Crystal & Case & Theory & Remark & Zinc 2p3/2 ionisation energy referred to the adsorbate-free surface's vacuum level after calibration against a single measured line [eV] \\
\hline
bare a-InGaZnO$_4$ surface & surface Zn atom (bonded to 3 O, and to N of the adsorbate; 1.1 Å below the adsorbate-free surface's top heavy atom) beside reacted ZrCp(NMe2)3 (split into C9H17N2Zr (on O and Zn) and C2H6N (on Ga)), coverage 0.86 per nm² & PBEsol ΔSCF on r2SCAN+rVV10 geometries & its lab check passed, but had no case like this; one small patch, and a learned potential made the glass; its calibration, in a metal, may not carry over; other products may be lower & 1027.36 \\